Simulation summary

According to rev-vdW-DF2, the elementary step MoCl5* → MoCl4* + Cl* on the Si-terminated (110) surface of Mo3Si at a preadsorbed Si coverage of 8.9 nm⁻² (1.35 nm² surface supercell) (remark: further bonds break past the saddle) has a Mo-Cl bond length in the transition state (breaking bond) of 3.33 Å, a modulus of the imaginary harmonic frequency of the transition structure on a rigid slab of 59 cm-1, a Q_ads^TS (Bader, net) of -1.98 e and a ΔZPE‡ (forward) of -0.01 eV.